Crystal, Space group, System, Method, Remark, Result
4H-SiC, P63mc, "carbon–silicon divacancy, 4H polytype, charge -2, on the Si site with 4 C at 1.88 to 1.89 Å and the C site with 4 Si at 1.88 to 1.90 Å, atom: Si with 4 C at 1.78 to 1.91 Å, 3.0 Å from the defect", r2SCAN, the vacancy's electrons may be shared out unevenly, QTAIM atomic charge of Si in the ground state 2.74 e; Bader charge difference Δq of Si (defective minus pristine crystal) 0.01 e
"iridium-doped penta-PdSe2 monolayer, iridium on the palladium site, free-standing", -, -, rev-vdW-DF2, -, most stable charge state for EF at midgap 0.00 e
Rh(111) (clean surface), -, "surface Rh atom (bonded to 9 Rh, and to C and Co of the adsorbate; 0.2 Å above the adsorbate-free surface's top heavy atom; one of 2 alike) beside reacted dicobalt hexacarbonyl tert-butylacetylene (split into C10H10Co2O4 (on Rh) and 2 × CO (on Rh)), 1.01 nm⁻² coverage", r2SCAN+rVV10, other products may be lower, minimum Rh–Rh bond length 2.63 Å; length of the longest rhodium–rhodium bond 2.80 Å; interatomic distance of the Rh-C bond (substrate to adsorbate) 2.07 Å; interatomic distance of the Rh-Co bond (substrate to adsorbate) 2.71 Å
Si-terminated TaSi2(10-12) slab with C substituted at one Si site 4.2 Å below the surface, -, -, rev-vdW-DF2, -, height h of C above the top atoms of the bare surface -4.13 Å; off-centre displacement of the carbon atom 0.22 Å; nearest C–Ta separation 2.25 Å; nearest C–Si separation 2.57 Å; Bader charge on C -1.13 e; maximal displacement magnitude among host atoms 0.33 Å
"freestanding ZrO2 membrane with (110) faces and 8 cation layers, derived from the monoclinic P21/c polymorph", -, clean film held at +3% biaxial lattice strain, PBEsol on r2SCAN+rVV10 geometries, not checked against measurements, "specific surface energy (mean of both faces, relative to the equally strained crystal) 1.29 J m-2; energy relative to the unstrained bulk monoclinic (P21/c) phase 479.5 meV per cation; energy of the corresponding bulk at the same strain with respect to unstrained monoclinic (P21/c) bulk 68.6 meV per cation; size of the vacuum-level shift from one face to the other 0.00 eV"
"bis(N,N'-diisopropylacetamidinato)cobalt adsorbed on α-cristobalite SiO2(101) with 4.9 single silanols per nm²", -, molecularly adsorbed at 0.61 per nm², r2SCAN+rVV10, -, "adsorbate net charge from Bader analysis 0.09 e; adsorption-induced change in vacuum level, ΔE_vac -0.65 eV; modulus of the adsorbate's Hirshfeld-projected spin magnetic moment 2.96 μB"
Re_Zr in free-standing monolayer β-ZrNCl, -, -, r2SCAN+rVV10 with spin–orbit coupling, depends on the cell's size; such values missed their lab check, (+/0) CTL above the VBM 1.75 eV; (+/0) CTL below the CBM 0.44 eV; ε(+1/0) vs. vacuum -5.19 eV; (0/-) CTL above the VBM 2.31 eV; (0/-) CTL below the CBM -0.12 eV; ε(0/-1) vs. vacuum -4.64 eV
chlorinated (-111) facet of m-HfO2 carrying 9.2 Cl per square nanometre, -, "reaction Hf* + 4 Cl* + 3 C2H6(g) → Hf vacancy + HfCl(C2H5)3(g) + 3 HCl(g) at a top Hf atom (originally bonded to 4 O and 3 Cl), 1.31 nm² supercell", HSE06-D3(BJ)//r2SCAN+rVV10, r2SCAN+rVV10 missed its lab check on which materials etch; includes the strain of a crowded layer; may include a rearrangement of the surface, ΔE_rxn per atom removed (overall reaction) 8.61 eV
bare Ru(0001) slab, -, "reaction [C4H7O]* + Ru(dmbd)(CO)3 → [C4H7O]Ru(dmbd)(CO)2* + CO (Ru(dmbd)(CO)3 = tricarbonyl(2,3-dimethylbutadiene)ruthenium) at a full inhibitor layer of butanal (bound by butanal → C4H7O* + ½ H2; 3.8 per nm²), 1.57 nm² supercell, gas pressure 10 Pa", transition-state theory on rev-vdW-DF2//r2SCAN+rVV10, "not checked against measurements; from a constrained structure, not a true saddle; the constraint may raise the top; the products lie above the transition state; with estimated vibrations", "common logarithm of the forward reaction rate coefficient (per second, from the adsorbed state) at 250 °C -11.3"
amorphous InGaZnO4, -, "Zn atom (with a share of the trapped electrons; neighbours O at 1.96, 1.99 and 2.11 Å; nearest metal Ga at 2.46 Å; 3.58 Å from the defect) at interstitial H (charge -1; as a hydroxyl; nearest metals In at 2.6 Å, Zn at 2.6 Å, Ga at 2.7 Å, In at 2.7 Å and In at 2.7 Å)", r2SCAN, "a learned potential made the glass; metals trap two of the electrons, and in HSE06 such forms are almost never as stable as charge +1", "gain ΔNs in sphere-integrated s-state occupation, referenced to the same atom in the defect-free system 0.05"
neutral Co atom interacting with a neutral Hg atom in vacuum, -, "pair energy minus the sum of the isolated-atom energies, lowest state found", scalar-relativistic Hartree-Fock, not checked against measurements, two-body interaction energy at 1.4 Å separation 37.02 eV; two-body interaction energy at 1.5 Å separation 25.45 eV; two-body interaction energy at 1.6 Å separation 17.51 eV; two-body interaction energy at 1.8 Å separation 8.578 eV; two-body interaction energy at 2 Å separation 4.450 eV; two-body interaction energy at 2.2 Å separation 2.361 eV
the gas-phase ligand exchange Pt(acac)2 + Si2H6 → PtH(acac) + CH3C(O)CHC(CH3)OSiH2SiH3, -, acac: acetylacetonate, ωB97X-D3(BJ), -, "ΔSTS (298 K, 1 bar, singlet, step 2 of 2, vs. separated reactants) -155.5 J/(mol K); ZPE contribution to ΔH‡ referenced to infinitely separated reactants (singlet channel, step 2 of 2) 4.7 kJ/mol"
wurtzite GaN co-doped with Be (8.33% of cation sites) and Sn (8.33% of cation sites), -, "zero external stress, random alloy modelled by one Ga40Be4Sn4N48 SQS", PBEsol, not checked against measurements, "low-frequency dielectric constant for E ⊥ c, clamped cell 10.76; c-axis static dielectric constant, strain-clamped 12.11"
3R-MoS2, R3m, Cu dopant on a Mo site, DD-RSH-CAM, a charge may not be stable; this method missed its lab check, lowest stable charge state q -3 e
gas-phase dissociation Ga(C5Me5)Me2⁺ (rearranged) → GaMe2 + C5Me5⁺, -, -, ωB97M-V//ωB97X-D3(BJ), not checked against measurements, ΔE_diss(0 K) 2.75 eV
TiSi2, Fddd, "vacancy-assisted Ni migration, Si-site substitutional–vacancy pair, vacancy also on the Si site, a shortest and c longest axis", optB86b-vdW on r2SCAN geometries, not checked against measurements, solute–vacancy binding energy (positive = attractive) 0.39 eV
amorphous 1:3:2 indium-gallium-zinc oxide, -, "Ga atom (bonded to 4 O at 1.80 to 1.88 Å) (the lower in coupling of 2 such), no defects, quench #5", HSE06 on r2SCAN geometries, such values missed their lab check; a learned potential made the glass, ⁷¹Ga QCC (C_Q) -18.0 MHz
the reaction cyclo[CH(SiI)CHCHCHCH]* → cyclo[CH(Si)CHCHCHCH]* + I* on Ni/Si-terminated NiSi(111), -, -, harmonic transition-state theory on RPBE//rev-vdW-DF2, the surface itself rearranges, log10 of the forward rate constant in s⁻¹ at 200 °C 9.5; log10 of the forward rate constant in s⁻¹ at 300 °C 10.0; log10 of the forward rate constant in s⁻¹ at 400 °C 10.4; base-10 logarithm of the per-site reverse rate constant in s⁻¹ at 300 °C and unit coverages 3.0
Si(CH3)2(OC(CH3)(CHC(CH3)(O)))* dissociation to CH3* + Si(CH3)(OC(CH3)(CHC(CH3)(O)))* on the (111) facet of iridium, -, -, RPBE//rev-vdW-DF2, -, forward activation barrier from the adsorbed reactant 0.49 eV
β-Si3N4, -, "pair made of a B dopant on a Si site and a C dopant on a Si site, most stable configuration of each charge state", DD-r2SCAN, its two charges lie on unlike sites or axes; not checked against measurements, "(+/0) CTL above the VBM 1.12 eV; ∂(ε(+1/0) − E_VBM)/∂P -7 meV/GPa; shift per unit pressure of the (+1/0) trap depth measured from the conduction band edge, EC − ET 21 meV/GPa"
an isolated pair of neutral Ne and Tl atoms, -, "lowest electronic state found, relative to the separate atoms", scalar-relativistic MP2, "not checked against measurements; lacks spin-orbit coupling, which matters here", two-body interaction energy at 2.6 Å separation 0.169 eV; two-body interaction energy at 2.8 Å separation 0.067 eV; two-body interaction energy at 3 Å separation 0.020 eV
the gas-phase reaction InF3(thf) → InF3 + THF, -, thf: tetrahydrofuran, r2SCAN-D4//PBE0-D3(BJ), this method missed its lab check, bond dissociation enthalpy at 298 K 125.3 kJ/mol
process CoHCl2(g) + e⁻ → CoCl2(g) + H⁺(g) + 2e⁻, -, -, CCSD(T)//ωB97X-D3(BJ), not checked against measurements; spin-contaminated, "Eth (thermochemical, 0 K) 14.84 eV"
tetragonal (P42/nmc) ZrO2 with Ge on 6.25% of the cation sites, -, "clamped to the polar phase's (001) plane at 0% biaxial strain, in its own lowest orientation, one quasi-random Zr30Ge2O64 cell", r2SCAN+rVV10, -, mean Z* of Ge 3.96 e; mean Z* of Zr 5.39 e; mean Z* of O -2.65 e
Si, -, "Si self-interstitial, charge -1, spin 1/2, about C2v symmetry, nucleus: Si with 5 Si at 2.35 to 2.46 Å, 2.46 Å from the atom with the most spin, mean of 2 alike", PBEsol on HSE06 geometries, probably depends on the cell's size; sensitive to the k-mesh; the isotropic part lacks core polarization, ²⁹Si Fermi contact term 9.23 MHz; ²⁹Si anisotropic hyperfine parameter b (with A∥ = a + 2b) 0.34 MHz
"substrate-free Hf0.5Zr0.5O2 film 6 cation layers thick, cut parallel to the (100) plane of the antipolar Pbca crystal", -, "layered order with alternate Hf and Zr planes, 10.0 × 5.2 × 5.1 Å reference cell for indices, +1.5% biaxial lattice strain, no surface passivation", HSE06 on r2SCAN+rVV10 geometries, not checked against measurements; the k-mesh can miss a band edge, ionization energy averaged over both surfaces 8.13 eV; Eea averaged over the two sides 2.99 eV; calculated E_gap (counting any surface states) 5.14 eV
fragmentation of gas-phase HfF3(OH)⁺ to OH⁺ and neutral HfF3, -, -, ωB97M-V//ωB97X-D3(BJ), not checked against measurements, ΔE_diss(0 K) 6.78 eV
acid-assisted hydrolytic rupture of the Si–F bond in Si(SiH3)3–F (a cluster mimicking halogen-etched silicon) by the H3O⁺ ion in aqueous media, -, "1 further explicit water, etchant at 1 mol/L, direct path with no adduct", LC-ωPBE-D3(BJ)/SMD//B3LYP-D4, "this method missed its lab check; rough, as its top isn't a saddle; with so few waters the separated reactants lie too high, so the etchant seems too reactive", "largest free energy barrier at 25 °C measured from the reactants or any preceding minimum 103.6 kJ/mol; log₁₀(k_TST/s⁻¹) per bond (25 °C, [etchant] = 1 M) -5.4"
HCOO on the (110) surface of molybdenum precovered with 5.3 chlorine atoms per nm², -, supercell area of 1.12 nm², rev-vdW-DF2, "this method missed its lab check on clean surfaces; the layer rearranges into a higher form than its reference, and a lower one may exist", "formation energy relative to H2O(g), CH4(g) and H2(g) 0.25 eV; ΔE_ads relative to the clean surface (positive = weaker adsorption) 0.41 eV"
antiparallel bilayer of GaSe in AbbA BaaB stacking, -, "stacking written from the bottom layer up, anion sites capitalized", rev-vdW-DF2, not checked against measurements; sensitive to the choice of valence shells, vertical separation between the closest atomic planes of neighboring layers 3.246 Å
surface reaction P2(ads) → 2 P(ads) on Si-terminated PtSi(011) (lattice constants b < a < c), -, -, RPBE//rev-vdW-DF2, -, forward activation barrier from the adsorbed reactant 0.79 eV
the gas-phase reaction WO2Br → WO2 + Br, -, -, ωB97M(2)//PBE0-D3(BJ), not checked against measurements, enthalpy of reaction at 298 K 406.5 kJ/mol